Formula	System	Method	Remark	Binding energy (positive if bound) relative to interstitial H 4.7 Å into the monoclinic HfO2 (Fermi level at mid-gap of monoclinic HfO2) [eV]
O vacancy with added H near the interface of monoclinic HfO2(001) on amorphous SiO2	m-HfO2 side of interface 1, defect-interface separation 2.5 Å	HSE06	one site in one model; a nearby site is lower; a lower state of another sort isn't counted; not checked against measurements	0.78